DFT results

Q: What does DFT (r2SCAN) give for an O atom (bonded to 2 In, 1 Ga and 1 Zn at 1.89 to 2.19 Å) in InGaZnO4 (amorphous, low density, 4.75 g/cm³) (defect-free quenched configuration #3) (remark: such values missed their lab check; a learned potential made the glass)?
A: The quadrupole coupling C_Q of ¹⁷O is -2.96 MHz and the field-gradient asymmetry η is 0.56.